{"formula": "Al3Cu2", "sg": "P-3m1, no. 164", "case": "sodium-for-aluminum substitution (Na_{Al}) (11-fold site), on 1 of 27 sublattice sites", "xc": "DFT-PBEsol", "remark": "doubtful", "energy of substitution [eV]": 0.91}
{"formula": "CaSnS2", "sg": "P4/nmm", "case": "Pb substituting for Sn, 1 in 8", "xc": "hybrid DFT (HSE06)", "a-axis lattice constant [Å]": 4.082, "unit-cell parameter c [Å]": 11.64, "mean dopant-site bond length (CN = 6) [Å]": 2.953, "relative change in mean atomic volume [%]": 0.551}
{"formula": "K2SCl6", "sg": "C2/m, no. 12", "xc": "PET-OMAD-S (machine-learned potential)", "mean atomic volume [Å³ per atom]": 24.9}
{"formula": "PdMg3(11-20) surface", "sg": "P6_3/mmc, no. 194", "case": "9.2 Å slab", "xc": "SCAN+rVV10", "remark": "doubtful", "average DOS within approximately ±0.2 eV of the Fermi level [states/eV per atom]": 0.493}
{"formula": "A15 W3Si", "case": "germanium-for-silicon substitution (Ge_{Si}), Ge doping level: 25%", "xc": "v2-sregTM", "average DOS within approximately ±0.4 eV of the Fermi level [states/eV per atom]": 0.431}
{"formula": "RuMoWV", "sg": "F-43m, no. 216", "xc": "DFT (r2SCAN)", "a-axis lattice constant [Å]": 6.156}
{"formula": "SnLa5Ge2", "sg": "Fmmm, no. 69", "xc": "HSEsol", "average DOS within approximately ±0.4 eV of the Fermi level [states/eV per atom]": 0.932}
{"formula": "Mg3ZnAl", "sg": "C2/m", "case": "(110) surface, 12.5 Å film", "xc": "DFT (r2SCAN)", "WF [eV]": 3.72}